Computed values

With PBE+D3(BJ), we obtain for In substituting for W in WMoSe3Te (space group P3m1) (1 in 4) a unit-cell parameter a of 3.409 angstrom, a unit cell dimension c of 12.80 angstrom, an average distance from the impurity site to the 6 nearest atoms of 2.683 angstrom and a change in cell volume per atom of 3.414 %.